Computed values

[DFT (r2SCAN)] α-Mg3Sb2: computed band gap = 0.61 eV [lab value: band gap = 0.82 eV (α, 298 K)]
[B3LYP] Ca10Ge16B6O51 (Pba2, orthorhombic): computed band gap = 5.04 eV
[HSEsol] Na2ZnSn2S6 (Fdd2): computed band gap = 2.84 eV [lab value: band gap = 2.71 eV (orthorhombic)]
[r2SCAN with spin-orbit coupling] rhombohedral SbI3 (R-3), on the r2SCAN+rVV10 structure: computed band gap = 1.85 eV [lab value: band gap = 2.3 eV]